DFT results

SnGeBi4Te8, isolated sheet by hybrid DFT (HSE06) => calculated band gap 0.98 eV
rhombohedral WS2, -2.25% biaxial strain in the (0001) plane by HSE06@PBE => calculated band gap 1.41 eV; vs expt.: unstrained WS2 (3R, R3m): optical gap = 2.07 eV
GaAl2As3 (gallium aluminum arsenide) (P3m1), +1.5% biaxial strain in the (0001) plane by HSE06@PBE => calculated band gap 1.55 eV
KNaH2Te2 (Pm), +3.6% uniaxial strain along [010], other dimensions held by HSE06@PBE => calculated band gap 2.87 eV
orthorhombic Sb2O3 (Pccn), +1% biaxial strain in the (010) plane by HSEsol => calculated band gap 2.96 eV; vs expt.: unstrained Sb2O3 (orthorhombic, Pccn): optical gap = 3.3 eV
TiPtPd2Si4 (titanium platinum palladium silicide) (Pm), +6.75% shear strain between [010] and [001] by DFT (PBE) => calculated band gap 0.00 eV
CdZn3SSe3 (R3m), +2% uniaxial strain along [1-100], other dimensions held by PBE0@PBE => calculated band gap 2.70 eV
corderoite (Hg3S2Cl2) (I213), at 1 GPa by PBE+D3(BJ) => calculated band gap 1.93 eV; vs expt.: Hg3S2Cl2 (I213) at ambient pressure: band gap = 2.56 eV (indirect)
Cd5Hg3Te8 (cadmium mercury telluride) (Pm), Pm order with 46% unlike pairs by DFT (LDA) (remark: doubtful: the gap is so narrow that the bands may be crossed or inverted) => calculated band gap 0.02 eV
FeB-type HfSi (Pnma), +1% uniaxial strain along [100] by DFT (PBE) => calculated band gap 0.00 eV
wurtzite GaAs by GW (G0W0 from PBE) => calculated band gap 1.28 eV; vs expt.: GaAs (phase not stated): band gap = 1.4 eV (direct, absorption edge)
CuPt-ordered Ga2PAs, -1% uniaxial strain along [11-20] by PBE0@PBE => calculated band gap 2.12 eV; vs expt.: unstrained GaP0.5As0.5 (alloy, F-43m): band gap = 2.05 eV